{"compound": "monoclinic Y₇Al₂₄TiO₄₈", "space_group": "C2", "method": "DFT-r2SCAN", "shear modulus [GPa]": 88, "elastic modulus (E) [GPa]": 225}
{"compound": "tetragonal Fe₅Ga₃Ge₂", "space_group": "P4/mmm", "method": "DFT-r2SCAN", "crystallographic density D_x [g/cc]": 7.83, "energy above the convex hull of competing phases [meV per atom]": 176, "cohesive energy [eV atom⁻¹]": 3.88, "D(E_F) [per eV per atom]": 0.40}
{"compound": "triclinic Lu₄Hf₃O₁₂", "space_group": "P1̄", "method": "r2SCAN+U, at the ground state's structure", "estimated depth of the Ce³⁺ 5d level below the conduction band edge [eV]": 0.69}
{"compound": "AuSiP", "space_group": "R3m", "method": "DFT-HSE06", "theoretical energy gap [eV]": 1.4}